DFT results

Task: estimate the DD-r2SCAN result for W on Hf's site next to a vacancy of O in monoclinic HfO2 (P21/c) (on the O site with 3 Hf neighbours at a mean 2.08 Å, net spin 1 μB at charge +3 and 2 μB at charge +2) (remark: the spin is unsure; the pair isn't bound at some charges).
Answer: (3+/2+) charge transition level above the VBM 3.22 eV and (3+/2+) charge transition level below the CBM 3.36 eV

Q: What does DFT (r2SCAN) give for α-Ga2O3 (R-3c) with Mo on 1.56% of the Ga sites (6.5×10²⁰ cm⁻³) (periodic array of neutral dopants, at the undoped r2SCAN lattice) (remark: not checked against measurements)?
A: The mean linear strain ε_lin if the fixed-cell constraint were released is 0.135 %, the relative change in lattice parameter c on relaxing the cell is 0.125 %, the strain ⊥ c expected on cell optimisation is 0.141 %, the fractional lattice constant change divided by dopant number density is 2.09 Å^3 and the calculated shift in band-gap energy when only the dopants' lattice strain is included is -0.046 eV.

Task: estimate the DD-r2SCAN result for Co on Mg's site in MgO (Fm-3m) (net spin 1 μB at charge +2 and 0 μB at charge +1) (remark: the spin is unsure; a lower electronic state was found).
Answer: (2+/+) charge transition level above the VBM 1.17 eV and (2+/+) charge transition level below the CBM 7.46 eV

Q: What does DFT (r2SCAN) give for an O atom (bonded to 1 In and 3 Zn; to 2 In and 2 Zn without the defect; 2.31 Å from the defect) at an O vacancy holding two H (charge +2; as one H on metal and a hydroxyl; the missing O was bonded to 4 Zn; nearest metals Zn at 1.9 Å, Zn at 1.9 Å, Zn at 2.0 Å, Zn at 2.0 Å and Ga at 3.6 Å) in amorphous In-Ga-Zn-O (In:Ga:Zn = 5:1:6) (remark: not checked against measurements; a learned potential made the glass; without the cell's charged background, about 0.2 eV higher per unit of positive charge; with the core hole its sign may differ)?
A: The O 1s binding energy shift without final-state effects, relative to the O average in the defect-free film is 0.41 eV and the initial-state O 1s core-level binding energy shift relative to the same atom in the defect-free structure is 0.54 eV.

Q: What does DFT (r2SCAN) give for cleavage along a (10-10) plane doped with Sc at Ga sites in gallium nitride (P63mc) (wurtzite-type, 1 Sc per 4 planar primitive cells (1.51 at./nm²), electrically neutral cell, fracture through the 1.84 Å gap between atomic planes, Ga and N in the outermost layer of each face)?
A: The unrelaxed cleavage energy at full separation is 4.654 J/m2.

Q: What does DFT (r2SCAN) give for an In atom (bonded to 6 O; 3.82 Å from the defect) at an O vacancy holding two H (charge +2; as one H on metal and a hydroxyl; the missing O was bonded to 2 In and 1 Zn; nearest metals Zn at 1.9 Å, In at 2.3 Å, In at 2.5 Å, Zn at 2.7 Å and In at 3.4 Å) in a-InZnO (In:Zn = 5:1) (remark: not checked against measurements; a learned potential made the glass; without the cell's charged background, about 0.2 eV higher per unit of positive charge; with the core hole its sign may differ)?
A: The In 1s binding energy shift without final-state effects, relative to the In average in the defect-free film is -0.35 eV and the initial-state In 1s core-level binding energy shift relative to the same atom in the defect-free structure is 0.06 eV.

Q: What does hybrid DFT (HSE06) give for H_i near the Al2O3/GaAs(001) interface with As termination (interface 2: Al2O3/bottom GaAs(001) face, termination: As, depth into GaAs: 1.0 Å, bonded neighbors: 1 As (charge +1), 1 As (charge -1)) (remark: one site in one model; this method missed its lab check; includes rebonding)?
A: The configuration coordinate displacement ΔQ for the +1/-1 transition is 10.7 amu^½ Å.

Q: What does optB88-vdW//rev-vdW-DF2 give for the reaction 6 Al(C2H5)3(g) + 1/2 [ScI3]2(g) → Al3Sc(s) + 3 Al(C2H5)2I(g) + 6 C2H4(g) + 6 C2H6(g) (remark: this method missed its lab check, putting depositions too far uphill)?
A: The ΔE_rxn (electronic) is 1.06 eV, the reaction Gibbs energy at 200 °C with all gaseous species at partial pressures of 1 bar is -4.12 eV, the reaction Gibbs energy at 300 °C with all gaseous species at partial pressures of 1 bar is -5.14 eV and the reaction Gibbs energy at 400 °C with all gaseous species at partial pressures of 1 bar is -6.12 eV.

Q: What does hybrid DFT (HSE06) give for Cr on Al's site in wurtzite AlN (P63mc) (charge 0, spin 3/2, about Cs symmetry, nucleus: Al with 4 N at 1.89 to 1.90 Å, 3.13 Å from the atom with the most spin) (remark: the isotropic part lacks core polarization)?
A: The isotropic ²⁷Al HFCC is 4.04 MHz and the ²⁷Al anisotropic hyperfine constant b (A∥ = a + 2b) is 0.69 MHz.

Q: What does RPBE//rev-vdW-DF2 give for the reaction Rh(EtCp)(chd)* → Rh(cyclo[CH2CHCHCHCHCH])(EtCp)* + H* on Rh(211) precovered with 11.2 H per nm² (1.78 nm² cell, chd: 1,3-cyclohexadiene) (remark: the barrier may be far too high, as the path may not begin at the reactant's lowest pose; only an estimate, as no saddle converged; further bonds break past the saddle; the reactant is unbound in this method, so this means little)?
A: The E_a from the adsorbed reactant is 1.10 eV.

Task: estimate the rev-vdW-DF2//r2SCAN+rVV10 result for SiH2Cl2 adsorbed on fluorinated α-Al2O3(1-102) with 8.2 terminal F and 8.2 bridging F per nm² (molecular adsorption, coverage 0.82 nm⁻²) (remark: not checked against measurements; the surface is metastable, as it has a lower form).
Answer: adsorption energy E_ads (negative = exothermic) -0.25 eV

Q: What does DFT (PBEsol) give for the band of the bend of OH bonded to Ga and In (the lower in wavenumber of 2 such; one mode per cell) at the reacting site after the step O-SiH2(NHtBu)* + H2O → O-SiH2(OH)* + tBuNH2 (earlier: SiH2(NHtBu)2 binds at O-H and loses NHtBu as tBuNH2) on a-InGaZnO4 surface at a coverage of 6.9 OH/nm² (1.2 nm² supercell) (remark: such values missed their lab check in r2SCAN+rVV10; one small patch, and a learned potential made the glass; the product may have lower forms)?
A: The harmonic frequency ω is 488 cm⁻¹.

Task: estimate the r2SCAN+rVV10 on rescaled r2SCAN geometries result for carbon trapped by the titanium vacancy in pentatitanium trisilicide (P63/mcm) (most stable inequivalent Ti site, 5 Ti neighbours around C, including the vacancy formation energy, C supplied by CH4 with H2 as by-product, Ti removed to elemental Ti) (remark: not checked against measurements; a site further from the vacancy may bind it more).
Answer: dissolution energy neglecting zero-point vibrations 3.66 eV and solution energy with zero-point vibrational energy (ZPVE) evaluated at the r2SCAN level 3.08 eV

Task: estimate the DFT (r2SCAN) result for vacancy-assisted Os migration in hafnium diboride (P6/mmm) (replacing hafnium, with a hafnium-site vacancy as its partner) (remark: this method missed its lab check; may not be converged with the cell's size; an upper bound).
Answer: activation energy of diffusion at a fixed vacancy concentration 4.73 eV

Q: What does LAK on r2SCAN geometries give for bulk BAs (F-43m) in which Se substitutes for 6.25% of the As (N_Se = 2.3×10²¹ cm⁻³) (periodic neutral impurities, r2SCAN lattice of the undoped host, spin-orbit coupling neglected) (remark: not checked against measurements)?
A: The E_F relative to the CB edge is 0.409 eV.

Task: estimate the rev-vdW-DF2 result for Ni(CH2CHCH2)Cp adsorbed on Ni/Si-terminated NiSi(111) precovered with 1.7 CH2CHCH2 per nm² (1.16 nm² surface supercell).
Answer: minimum adsorbate–surface Ni–Si distance 2.21 Å, minimum adsorbate–surface C–Si distance 1.94 Å, maximum Ni-C bond length within the adsorbate 2.18 Å and longest carbon-carbon bond length in the adsorbate 1.49 Å

Task: estimate the hybrid DFT (HSE06) result for Sc on Ti's site in anatase TiO2 (I41/amd) (net spin 0 μB at charge +1 and 1 μB at charge 0) (remark: the same atoms are lower as another defect; the spin is unsure; may be a broken-symmetry spin state; from an extrapolated curve; such values missed their lab check).
Answer: energy released on relaxing charge state +1 from the equilibrium geometry of charge state 0 to its own 1.14 eV and Huang–Rhys factor for lattice relaxation after the charge-state change 0 → +1, evaluated in charge state +1 26

Q: What does hybrid DFT (HSE06) give for an O atom (bonded to 1 Hf at 1.93 Å and 1 Zr at 1.99 Å with an angle of 102°; 2.4 Å from the defect's centre; 0.2 Å into the amorphous SiO2 from the SiO2/Hf0.5Zr0.5O2 interface nearest the channel's lower face) at interstitial H (charge -1; 2.2 Å into the amorphous SiO2 from the SiO2/Hf0.5Zr0.5O2 interface nearest the channel's lower face) in a stack of Hf0.5Zr0.5O2/SiO2 gate stack on Si(001) (remark: one small model of the interface)?
A: The O IAO charge (ground state) is -0.72 e.

Q: What does PBEsol ΔSCF on r2SCAN+rVV10 geometries give for a surface Zr atom (bonded to 6 O; 0.9 Å below the adsorbate-free surface's top heavy atom) beside reacted SiMe3Cl (split into C3H9Si (on O) and Cl (on Zr)) on bare monoclinic ZrO2(001) (coverage 0.93 per nm²) (remark: its lab check passed, but had no case like this; the surface is metastable, as it has a lower form; its calibration, in a metal, may not carry over; other products may be lower; less sure for a transition metal in a compound)?
A: The E_B(Zr 3d5/2) (adsorbate-free surface E_vac = 0, calibrated to one experimental line) is 186.90 eV.

Q: What does HSE06 ΔSCF give for an O atom (bonded to 1 Si at 1.63 Å and 2 Hf at 2.15 to 2.17 Å; 4.7 Å from the defect's centre; 0.2 Å into the amorphous SiO2 from the interface) at an O vacancy with added 2 F (charge 0; 0.8 Å into the amorphous HfO2 from the interface) in a stack of amorphous HfO2 on amorphous SiO2 (remark: atoms' shifts narrowly missed their lab check; one small model of the interface; includes a wider rearrangement of the stack; includes this model's interface dipole)?
A: The O 1s binding energy shift relative to the average inside the defect-free amorphous HfO2 is 1.07 eV.

Q: What does ωB97M-V/SMD//B3LYP-D4 with no outer waters and a literature proton hydration energy give for [Fe(H3SiO4)(H2O)5]⁺(aq) = [Fe(H3SiO4)(OH)(H2O)4](aq) + H⁺(aq) (ligand, in any protonation state: silicate) (remark: this method missed its lab check; the method's mean absolute error on like measurements is 4.1 log units)?
A: The pK_a at 25 °C is 10.6 and the standard free energy of reaction (ΔG°_r, 25 °C) is 60.3 kJ/mol.

Q: What does hybrid DFT (HSE06) give for a Si vacancy near the interface of SiO2 on 4H-SiC(1-100) (1.0 Å into the 4H-SiC from interface 1, at a site bonded to 3 C + 1 O) (remark: one site in one model; the defect moves or rebonds away from this site)?
A: The net spin magnetic moment in charge state -1 is 1 Bohr magnetons, the shortest C–C internuclear distance across the vacancy with defect charge q = -1 is 1.56 Å and the highest Hirshfeld atomic spin density, on C, q = -1 is 0.54 Bohr magnetons.

Q: What does r2SCAN on HSE06 geometries give for the S(O) defect in HZO (Pc) (polar orthorhombic phase, Hf and Zr in alternate (001) planes, charge -1, spin 1/2, on the O site with 1 Hf and 2 Zr at a mean 2.11 Å, about C1 symmetry, nucleus: Hf with 7 O at 2.03 to 2.27 Å, 3.42 Å from the atom with the most spin)?
A: The net spin within the atom's Voronoi cell is 0.011 electrons.

Task: estimate the DD-PBE0 on HSE06 geometries result for the H(i)-Hf(La) complex in hexagonal lanthanum oxide (charge -1, spin 1/2, about Cs symmetry, nucleus: La with 7 O at 2.39 to 2.93 Å, with the most spin, mean of 2 alike) (remark: a lower, rearranged state exists; the cell is far too small for this state).
Answer: net spin within the atom's Voronoi cell 0.117 electrons